DFT (PBEsol) predicts that In₂S (No. 63) (-4.5% (001) biaxial strain) (remark: without LO-TO splitting) has a top zone-centre optical mode of 224 cm⁻¹.